Simulation summary

| formula | space group | case | theory | remark | result |
|---|---|---|---|---|---|
| zinc-doped Hf$_{0.5}$Zr$_{0.5}$O$_{2}$, monoclinic P21/c polymorph, 3.12% cation-site substitution, 1.56% of O sites vacant as compensation | - | ε$_{xx}$ = ε$_{yy}$ = +2% referred to the polar phase's (001) plane, this phase's own lowest-energy orientation, one SQS realization, Zr$_{16}$Hf$_{15}$ZnO$_{63}$ | r2SCAN+rVV10 | - | effective coordination number of Zn 5.3; mean bond length of Zn 2.109 Å; effective coordination number of Hf 6.6; mean bond length of Hf 2.122 Å; effective coordination number of Zr 6.6; mean bond length of Zr 2.135 Å |
| electron-impact ion-pair formation from gas-phase Ru(CO)$_{5}$ producing Ru(CO)$_{4}$⁻ and CO⁺ | - | - | PBE0-D3(BJ)//ωB97X-D3(BJ) | not checked against measurements | thermochemical threshold energy at 0 K 13.49 eV |
| BHBr⁺ + Br + 2e⁻ channel in electron ionization of gaseous BHBr$_{2}$ | - | - | r2SCAN-D4//ωB97X-D3(BJ) | not checked against measurements | thermochemical threshold energy at 0 K 11.98 eV |
| reaction RuH2(PF3)4(g) + SiH3N(CH3)2(g) → RuSi(s) + 4 PF3(g) + CH3NCH2(g) + 3 H2(g) | - | - | optB88-vdW//rev-vdW-DF2 | this method missed its lab check, putting depositions too far uphill | electronic reaction energy 2.43 eV; reaction free energy with each gas at 1 bar (200 °C) -2.11 eV; reaction free energy with each gas at 1 bar (300 °C) -2.95 eV; reaction free energy with each gas at 1 bar (400 °C) -3.77 eV |
| initially bare GaAs(110), after adsorbing 11.8 Cl per nm² | - | reaction Cl(g) → Cl(surface), 1.35 nm² cell | HSE06//r2SCAN+rVV10 | r2SCAN+rVV10 missed its lab check on metals; a rebuilt layer, which a real surface needn't reach | mean reaction energy (from zero up to this coverage) -2.73 eV |
| gas-phase reaction MoO2Br2 + SiH(OSiH3)3 → MoH(O)(OSi(OSiH3)3)Br2 | - | second reactant: a molecular model of a hydride; surface modeled: silica | transition-state theory with Eckart tunneling on ωB97M-V//ωB97X-D3(BJ) | not checked against measurements | log10 of the rate constant in cm³ molecule⁻¹ s⁻¹ (100 °C, high-pressure limit) -26.2; log10 of the rate constant in cm³ molecule⁻¹ s⁻¹ (200 °C, high-pressure limit) -24.1; log10 of the rate constant in cm³ molecule⁻¹ s⁻¹ (300 °C, high-pressure limit) -22.8; log10 of the rate constant in cm³ molecule⁻¹ s⁻¹ (400 °C, high-pressure limit) -21.8 |
| clean RuAl(110) | - | C atom (bonded to H and 2 C, and to Ru of the surface; one of 2 alike) of intact adsorbed CoCp2, adsorbate coverage of 1.00 per nm² | r2SCAN on r2SCAN+rVV10 geometries | partly dissociated, with a bond stretched by over 18%; at best metastable, as a reacted form is lower | Bader charge of C (ground state) -0.12 e; Bader charge of C (with the core hole, counting its charge) -1.17 e; adsorbate's gain of Bader electrons with the core hole (which overstates the charge transfer) 0.90 |
| dissociative electron attachment to gas-phase SbClBr$_{2}$ yielding Cl⁻ and SbBr$_{2}$ | - | - | B2GP-PLYP-D3(BJ)//ωB97X-D3(BJ) | not checked against measurements | thermochemical threshold energy at 0 K -0.26 eV |
| ZnGaInO$_{4}$ | P2/m, #10 | W on the Ga site (WGa), cation-ordered structure, lowest-energy configuration for each charge state | DD-r2SCAN | the supercell may bias an open shell's anisotropy; not checked against measurements | lowest principal value of the elastic dipole (positive if it expands the crystal) (charge +2, Fermi level at the valence band top) 7.1 eV; middle principal value of the elastic dipole (positive if it expands the crystal) (charge +2, Fermi level at the valence band top) 8.4 eV; highest principal value of the elastic dipole (positive if it expands the crystal) (charge +2, Fermi level at the valence band top) 18.4 eV |
| β-Si3N4(0001) with 6.0 NH2 and 6.0 NH per nm² | - | band of the bend of NH bonded to two Si (the lower in wavenumber of 2 such; 2 modes per cell) at the reacting site before the step N-H* + MoF6 → N-MoF5* + HF, 1.5 nm² cell | rev-vdW-DF2 | not checked against measurements | infrared intensity (per cell, field normal to the surface) 0.1 km/mol |
| polar orthorhombic (Pca21) HfO2 | - | (101) film at 0% biaxial strain | r2SCAN+rVV10 | - | volume per cation site 33.10 Å³; mean polar displacement of the anions from their fluorite sites 0.287 Å; mean in-plane stress (positive if tensile) 0.0 GPa |
| reaction TiI4(g) + 3/2 [AlI3]2(g) + 13/2 H2(g) → Al3Ti(s) + 13 HI(g) | - | - | rev-vdW-DF2 | this method missed its lab check, putting depositions too far uphill | electronic reaction energy 12.53 eV; reaction free energy with each gas at 1 bar (200 °C) 9.30 eV; reaction free energy with each gas at 1 bar (300 °C) 8.72 eV; reaction free energy with each gas at 1 bar (400 °C) 8.14 eV |
| layered hexagonal AlN doped with 41.7 cat% Sc, held flat | - | in-plane lattice fixed to that of wurtzite (0001) at 0% biaxial strain, one Al$_{28}$Sc$_{20}$N$_{48}$ special quasirandom structure | r2SCAN | not checked against measurements | lattice constant a 3.307 Å; lattice constant c 4.508 Å |
| Si$_{4}$O$_{5}$N$_{2}$/Si(001) interface | - | Si dangling bond (backed by three Si, a model of the Pb1 centre) near the interface, 1.0 Å into the Si from interface 2, total charge 0, reaction: Si• + H2 → Si-H + H | RPBE | one path at one site in one model; the released atom ends up bonded, not free; the same calculation in HSE06 missed its lab check | forward barrier 0.86 eV; reverse barrier 0.45 eV; reaction energy (final less initial state) 0.40 eV |
| bare (0001) face of ruthenium | - | reaction [C2H3O2]* + AlMe2(OiPr) → Me* + [C2H3O2]AlMe(OiPr)* (AlMe2(OiPr) = isopropoxodimethylaluminium) at a full inhibitor layer of acetic acid (bound by AcOH → C2H3O2* + ½ H2; 7.6 per nm²), less one molecule per cell,, 1.57 nm² supercell, gas pressure 10 Pa | transition-state theory on rev-vdW-DF2//r2SCAN+rVV10 | not checked against measurements; the product can fall back, so it assumes a further step that takes 1 s; with estimated vibrations | log10 of the net rate per site in s⁻¹, ignoring competing reactions (150 °C) 0.7; log10 of the net rate per site in s⁻¹, ignoring competing reactions (250 °C) -0.2; log10 of the net rate per site in s⁻¹, ignoring competing reactions (350 °C) -2.3 |
| sulfur–germanium neutral-atom pair in isolation | - | lowest electronic state found, relative to the separated-atom limit | scalar-relativistic CCSD(T) | not checked against measurements | interaction energy (0.2 Å apart) 9650.5 eV; interaction energy (0.25 Å apart) 5996.2 eV; interaction energy (0.3 Å apart) 3871.3 eV; interaction energy (0.35 Å apart) 2614.8 eV; interaction energy (0.4 Å apart) 1844.8 eV; interaction energy (0.45 Å apart) 1352.0 eV |